DFT results

Compound	Space group	Case	Theory	Result	measured
Ag₂BeSiTe₄	I-4, No. 82	temperature: 300	GGA-PBEsol	lattice thermal conductivity along the most conductive direction at 300 K from the Boltzmann transport equation with PBEsol 2.31 W/(m·K); average lattice thermal conductivity of the isotopically pure crystal at 300 K (BTE, PBEsol) 2.20 W/(m·K); relative contribution of four-phonon processes to the scattering of heat-carrying modes at 300 K, from the Boltzmann transport equation with the PBEsol functional 21.1 %; thermal-conductivity-weighted median phonon mean free path Λ_50 at 300 K (Boltzmann transport, PBEsol) 61.8 nm; PBEsol lattice thermal conductivity κ_a at T = 300 K from the Peierls–Boltzmann equation 2.31 W/(m·K); κ_L along b at 300 K (BTE, PBEsol) 2.31 W/(m·K)	-
Cu₅Rb₃Se₅	C222₁, No. 20	wavelength: 2480, thickness: 10	GGA-PBEsol	reflectance contrast between polarisations at 2480 nm 66 points	-
CuLuO₂	P6₃/mmc, No. 194	-	r2SCAN meta-GGA	formation energy -2.58 eV/atom	-
GaNZr₃	Pm-3m, No. 221	-	r2SCAN meta-GGA	net magnetization 0.00 Bohr magnetons per atom	-
antimony telluride (Sb₂Te₃)	Pnma, No. 62	-	r²SCAN+rVV10	calculated band-gap energy 0.00 eV	Sb2Te3 (R-3m): band gap 0.3 eV (300 K)
O₆Pt₂Ti	P4₂/mnm, No. 136	temperature: 300	HSE06 hybrid DFT	phonon thermal conductivity along c at 300 K from Boltzmann transport calculations with the HSE06 hybrid functional 40.48 W/(m·K)	-
AsScTe₃	Pnma, No. 62	temperature: 600, bands: hse06, carriers: holes, doping: 19	perturbation theory (r²SCAN)	electronic relative permittivity ε_el provided to AMSET 14.4	-
AuLiSc	Cmcm, No. 63	(130) surface plane	r²SCAN+rVV10	surface energy γ 1.26 J/m^2	-
C₃Cl₂Zr₄	P-3m1, No. 164	-	r2SCAN meta-GGA	incompressibility 59 GPa	-
N₆Ta₅	P6₃/mcm, No. 193	(11-20) surface plane	r2SCAN meta-GGA	WF 3.84 eV	-
InMoSe₂	P6₃/mmc, No. 194	spin-orbit: if heavy	r²SCAN with the coupling to phonons	r2SCAN electronic specific heat coefficient γ, including any spin-orbit correction 8.54 mJ/(mol K²)	-
realgar (tetraarsenic tetrasulfide)	-	-	r²SCAN+rVV10	density 3.60 g/cm³; energy above the convex hull of competing phases 22 meV/atom; cohesive energy E_c 3.21 eV/atom	density 3.56 g/cm³ (realgar, 298 K)